{"formula": "gaseous GeCl2(OMe2)", "case": "name: dichloro(dimethyl ether)germanium", "xc": "ωB97M-V//ωB97X-D3(BJ)", "remark": "not checked against measurements", "vertical ionization energy [eV]": 9.38, "adiabatic ionization energy [eV]": 8.69, "adiabatic electron affinity (the anion is in loosely held pieces) [eV]": 1.01, "anion vertical detachment energy (the anion is in loosely held pieces) [eV]": 1.85}
{"formula": "gaseous Ta(NtBu)H", "case": "name: (tert-butylimido)hydridotantalum", "xc": "CCSD(T)//ωB97X-D3(BJ)", "remark": "not checked against measurements; a ground state's spin is unsure; lacks the spin-orbit correction", "vertical ionization energy [eV]": 6.60, "adiabatic ionization energy [eV]": 6.54}
{"formula": "gaseous In(acac)", "case": "name: (acetylacetonato)indium", "xc": "PBE0-D3(BJ)//ωB97X-D3(BJ)", "remark": "not checked against measurements", "vertical ionization energy [eV]": 8.30, "adiabatic ionization energy [eV]": 7.78}
{"formula": "gaseous PdCpF", "case": "name: (cyclopentadienyl)fluoropalladium", "xc": "B2GP-PLYP-D3(BJ)//ωB97X-D3(BJ)", "remark": "not checked against measurements; a ground state's spin is unsure; spin-contaminated", "vertical ionization energy [eV]": 8.41}
{"formula": "gaseous SiBr3I", "case": "name: tribromoiodosilane", "xc": "PBE0-D3(BJ)//ωB97X-D3(BJ)", "vertical ionization energy [eV]": 9.69, "adiabatic ionization energy [eV]": 9.52}
{"formula": "gaseous SnMe3(NHtBu)", "case": "name: (tert-butylamido)trimethyltin", "xc": "PBE0-D3(BJ)//ωB97X-D3(BJ)", "remark": "not checked against measurements", "vertical ionization energy [eV]": 7.68, "adiabatic ionization energy [eV]": 7.14}
{"formula": "gaseous HfCp2F2", "case": "name: bis(cyclopentadienyl)difluorohafnium", "xc": "ωB97M-V//ωB97X-D3(BJ)", "remark": "not checked against measurements", "vertical ionization energy [eV]": 8.76, "adiabatic ionization energy [eV]": 8.39}
{"formula": "gaseous Ru(CO)", "case": "name: carbonylruthenium", "xc": "PBE0-D3(BJ)//ωB97X-D3(BJ)", "remark": "not checked against measurements", "vertical ionization energy [eV]": 7.75, "adiabatic ionization energy [eV]": 7.59, "vertical electron affinity [eV]": 0.96, "adiabatic electron affinity [eV]": 1.03, "anion vertical detachment energy [eV]": 1.08}
{"formula": "gaseous Hf(NMe2)2(OH)2", "case": "name: bis(dimethylamido)dihydroxohafnium", "xc": "r²SCAN-D4//ωB97X-D3(BJ)", "remark": "not checked against measurements", "vertical ionization energy [eV]": 7.07, "adiabatic ionization energy [eV]": 6.69}
{"formula": "gaseous Ga(SH)", "case": "name: (sulfanyl)gallium", "xc": "CCSD(T)//ωB97X-D3(BJ)", "remark": "not checked against measurements", "vertical ionization energy [eV]": 8.94, "adiabatic ionization energy [eV]": 8.94, "vertical electron affinity [eV]": 0.19, "adiabatic electron affinity [eV]": 0.28, "anion vertical detachment energy [eV]": 0.33}
{"formula": "gaseous NiF", "case": "name: nickel monofluoride", "xc": "B2GP-PLYP-D3(BJ)//ωB97X-D3(BJ)", "remark": "not checked against measurements", "vertical ionization energy [eV]": 9.74, "adiabatic ionization energy [eV]": 9.61}
{"formula": "gaseous InFCl", "case": "name: chlorofluoroindium", "xc": "B2GP-PLYP-D3(BJ)//ωB97X-D3(BJ)", "remark": "not checked against measurements", "vertical ionization energy [eV]": 9.57, "adiabatic ionization energy [eV]": 8.54, "vertical electron affinity [eV]": 2.76, "adiabatic electron affinity [eV]": 3.29, "anion vertical detachment energy [eV]": 3.68}
{"formula": "gaseous Ru(NMe2)", "case": "name: (dimethylamido)ruthenium", "xc": "r²SCAN-D4//ωB97X-D3(BJ)", "remark": "not checked against measurements; not a one-electron transition, so may not be a spectrum's first strong band", "vertical ionization energy [eV]": 6.72}
{"formula": "gaseous Ti(C5Me5)(OMe)", "case": "name: methoxo(pentamethylcyclopentadienyl)titanium", "xc": "ωB97M-V//ωB97X-D3(BJ)", "remark": "not checked against measurements", "vertical ionization energy [eV]": 5.56, "adiabatic ionization energy [eV]": 5.48}
{"formula": "gaseous GaMe(NHtBu)", "case": "name: (tert-butylamido)(methyl)gallium", "xc": "B2GP-PLYP-D3(BJ)//ωB97X-D3(BJ)", "remark": "not checked against measurements", "vertical ionization energy [eV]": 7.13, "adiabatic ionization energy [eV]": 5.81, "vertical electron affinity [eV]": 0.70, "adiabatic electron affinity [eV]": 1.17, "anion vertical detachment energy [eV]": 1.52}
{"formula": "gaseous SiH2(NH2)2", "case": "name: diaminosilane", "xc": "B2GP-PLYP-D3(BJ)//ωB97X-D3(BJ)", "remark": "not checked against measurements", "vertical ionization energy [eV]": 9.62, "adiabatic ionization energy [eV]": 8.97}
{"formula": "gaseous V(NH2)3", "case": "name: triamidovanadium", "xc": "CCSD(T)//ωB97X-D3(BJ)", "remark": "not checked against measurements; spin-contaminated", "vertical ionization energy [eV]": 7.57}
{"formula": "gaseous HfCl", "case": "name: hafnium monochloride", "xc": "PBE0-D3(BJ)//ωB97X-D3(BJ)", "remark": "not checked against measurements; includes a large, rough spin-orbit shift", "vertical ionization energy [eV]": 7.05, "adiabatic ionization energy [eV]": 6.92, "adiabatic electron affinity [eV]": 0.51, "anion vertical detachment energy [eV]": 0.65}
{"formula": "gaseous InFI2", "case": "name: fluorodiiodoindium", "xc": "r²SCAN-D4//ωB97X-D3(BJ)", "remark": "not checked against measurements", "vertical ionization energy [eV]": 9.57, "adiabatic ionization energy [eV]": 9.61, "adiabatic electron affinity [eV]": 2.51}
{"formula": "gaseous YCl3(SMe2)", "case": "name: trichloro(dimethyl sulfide)yttrium", "xc": "r²SCAN-D4//ωB97X-D3(BJ)", "remark": "not checked against measurements", "vertical ionization energy [eV]": 9.82, "adiabatic ionization energy [eV]": 9.02, "adiabatic electron affinity (the anion is in loosely held pieces) [eV]": 1.45}
{"formula": "gaseous HfF(OH)3", "case": "name: fluorotrihydroxohafnium", "xc": "r²SCAN-D4//ωB97X-D3(BJ)", "remark": "not checked against measurements", "vertical ionization energy [eV]": 10.64, "adiabatic ionization energy [eV]": 10.56}
{"formula": "gaseous SiCl4(PMe3)", "case": "name: tetrachloro(trimethylphosphine)silicon", "xc": "r²SCAN-D4//ωB97X-D3(BJ)", "remark": "not checked against measurements", "vertical ionization energy [eV]": 9.03, "adiabatic ionization energy (the cation is in loosely held pieces) [eV]": 7.43, "adiabatic electron affinity [eV]": 0.84, "anion vertical detachment energy [eV]": 1.98}
{"formula": "gaseous SnCl3(OH)", "case": "name: trichloro(hydroxo)tin", "xc": "PBE0-D3(BJ)//ωB97X-D3(BJ)", "remark": "not checked against measurements", "vertical ionization energy [eV]": 11.52, "adiabatic ionization energy [eV]": 10.88, "vertical electron affinity [eV]": 1.06, "adiabatic electron affinity [eV]": 2.29, "anion vertical detachment energy [eV]": 3.64}
{"formula": "gaseous Sn(vinyl)4", "case": "name: tetravinyltin", "xc": "B2GP-PLYP-D3(BJ)//ωB97X-D3(BJ)", "remark": "not checked against measurements; an electronic state is unsure", "vertical ionization energy [eV]": 9.54}